Ta2O5 (Pmmn), +0.8% biaxial strain in the (100) plane by r2SCAN meta-GGA => distance from O to its farthest first-shell neighbor 2.219 Å, relative change in the (100) interplanar spacing -0.613 %